First-principles data

SnO2 [P42/mnm], rutile-type structure, in tension along [001], other stresses relaxed
functional: DFT-r2SCAN
d(Sn–O) of the most stretched bond at tensile strain ε = 0%: 2.067 Å
d(Sn–O) of the most stretched bond at tensile strain ε = 1%: 2.075 Å
d(Sn–O) of the most stretched bond at tensile strain ε = 2.5%: 2.088 Å
d(Sn–O) of the most stretched bond at tensile strain ε = 5%: 2.110 Å
d(Sn–O) of the most stretched bond at tensile strain ε = 7.5%: 2.135 Å
d(Sn–O) of the most stretched bond at tensile strain ε = 10%: 2.160 Å